First-principles data

At the r²SCAN on HSE06 geometries level, the Nb-Sn pair (Nb_Hf–Sn_Hf) in monoclinic hafnium oxide (charge -2, spin 1/2, about C1 symmetry, nucleus: Nb with 7 O at 1.95 to 2.28 Å, part of the defect and with the most spin) (remark: transition-metal guests' couplings missed their lab check; the orbital term is left out, and may be large; in a test radical the isotropic part was over 25% off the all-electron value) shows an axial ⁹³Nb hyperfine coupling b (A∥ = a + 2b) of -89.4 MHz.